According to DFT (PBEsol), the band of the antisymmetric C-H stretch of CH3 bonded to C (mixed with the C-H stretch of CH2 bonded to C and N; 13 modes per cell) at the reacting site after the step O-H* + Hf(NEt2)4 → O-Hf(NEt2)3* + HNEt2 on Q³ α-cristobalite SiO2(101) surface (4.9 SiOH nm⁻²) (lateral cell size 1.6 nm²) (remark: the product may have lower forms) has a d_avg of the bonds involved in the stretching mode of 1.103 Å.